Simulation summary

rev-vdW-DF2 gives CH2C* dissociation to CHC* + H* at the (211) surface of iridium a C-H distance in the transition state (breaking bond) of 1.44 Å, a magnitude of the transition state's imaginary frequency (rigid slab) of 715 cm-1, a net Bader charge on the adsorbate in the transition state of -0.46 e and a zero-point correction to the forward barrier of -0.14 eV.
rev-vdW-DF2 gives the reaction (Cp)* → cyclo[CCHCHCHCH]* + H* on Rh(111) precovered with 3.0 I per nm² (1.01 nm² cell) a C-H distance in the transition state (breaking bond) of 1.71 Å, a magnitude of the transition state's imaginary frequency (rigid slab) of 790 cm-1, a net Bader charge on the adsorbate in the transition state of -0.26 e and a zero-point correction to the forward barrier of -0.18 eV.
rev-vdW-DF2 gives the reaction (CH3)3CN* → CH3C(CH2)(CH3)N* + H* on Si-terminated Mo5Si3(110) (remark: the barrier may be too low, as DFT didn't follow the whole path) a C-H distance in the transition state (breaking bond) of 2.17 Å, a magnitude of the transition state's imaginary frequency (rigid slab) of 129 cm-1, a net Bader charge on the adsorbate in the transition state of -1.89 e and a zero-point correction to the forward barrier of -0.13 eV.
rev-vdW-DF2 predicts that CCHCH2CCCH2CH2CHO* dissociation to CCHCH2CCCH2CH2CO* + H* at the (0001) surface of ruthenium has a C-H distance in the transition state (breaking bond) of 1.55 Å, a magnitude of the transition state's imaginary frequency (rigid slab) of 608 cm-1, a net Bader charge on the adsorbate in the transition state of -1.61 e and a zero-point correction to the forward barrier of -0.17 eV.
rev-vdW-DF2 gives the reaction CH3C* → CH2C* + H* on Mo(321) a C-H distance in the transition state (breaking bond) of 1.55 Å, a magnitude of the transition state's imaginary frequency (rigid slab) of 916 cm-1, a net Bader charge on the adsorbate in the transition state of -1.16 e and a zero-point correction to the forward barrier of -0.12 eV.
rev-vdW-DF2 predicts that cyclo[C(O)CH2CHCHCHCH2CH2CH]* → cyclo[C(O)CH2CHCHCHCHCH2CH]* + H* on Cu(111) has a C-H distance in the transition state (breaking bond) of 1.62 Å, a magnitude of the transition state's imaginary frequency (rigid slab) of 911 cm-1, a net Bader charge on the adsorbate in the transition state of -0.83 e and a zero-point correction to the forward barrier of -0.18 eV.
rev-vdW-DF2 predicts that the reaction CH3NH2* → CH2NH2* + H* on N/Ti-terminated TiN(100) has a C-H distance in the transition state (breaking bond) of 1.57 Å, a magnitude of the transition state's imaginary frequency (rigid slab) of 539 cm-1, a net Bader charge on the adsorbate in the transition state of -0.10 e and a zero-point correction to the forward barrier of -0.15 eV.
rev-vdW-DF2 predicts that the reaction Mo((CH3)3CN)* → Mo(CH3C(CH2)(CH3)N)* + H* on Si-terminated hexagonal MoSi2(10-11) has a C-H distance in the transition state (breaking bond) of 1.40 Å, a magnitude of the transition state's imaginary frequency (rigid slab) of 1208 cm-1, a net Bader charge on the adsorbate in the transition state of -1.23 e and a zero-point correction to the forward barrier of -0.15 eV.
rev-vdW-DF2 gives CH3* dissociation to CH2* + H* at the (0001) surface of cobalt a C-H distance in the transition state (breaking bond) of 1.71 Å, a magnitude of the transition state's imaginary frequency (rigid slab) of 788 cm-1, a net Bader charge on the adsorbate in the transition state of -0.46 e and a zero-point correction to the forward barrier of -0.15 eV.
rev-vdW-DF2 gives the reaction iPr-amd* → CH3CH(CH3)NC(CH2)NCH(CH3)CH3* + H* on Si-terminated CoSi2(111) (iPr-amd: N,N'-diisopropylacetamidinate) a C-H distance in the transition state (breaking bond) of 1.53 Å, a magnitude of the transition state's imaginary frequency (rigid slab) of 1038 cm-1, a net Bader charge on the adsorbate in the transition state of -1.16 e and a zero-point correction to the forward barrier of -0.20 eV.
rev-vdW-DF2 predicts that the reaction tmeda* → CH3N(CH3)CH2CHN(CH3)CH3* + H* on Si-terminated NiSi2(111) (tmeda: tetramethylethylenediamine) (remark: the barrier may be too low, as DFT didn't follow the whole path) has a C-H distance in the transition state (breaking bond) of 2.12 Å, a magnitude of the transition state's imaginary frequency (rigid slab) of 263 cm-1, a net Bader charge on the adsorbate in the transition state of -0.24 e and a zero-point correction to the forward barrier of -0.22 eV.
rev-vdW-DF2 gives splitting of chemisorbed CH2CHCHCH into adsorbed CHCHCHCH and a hydrogen adatom on Al-terminated θ-CuAl2(001) a C-H distance in the transition state (breaking bond) of 1.75 Å, a magnitude of the transition state's imaginary frequency (rigid slab) of 783 cm-1, a net Bader charge on the adsorbate in the transition state of -2.36 e and a zero-point correction to the forward barrier of -0.16 eV.